First-principles data

AlGa3P4 (P-43m) by GFN1-xTB (tight binding) => mixing enthalpy with respect to F-43m GaP and F-43m AlP -34.49 meV/atom
Al3GaP4 (P-43m, #215) by GFN1-xTB (tight binding) => mixing enthalpy with respect to F-43m GaP and F-43m AlP -35.36 meV/atom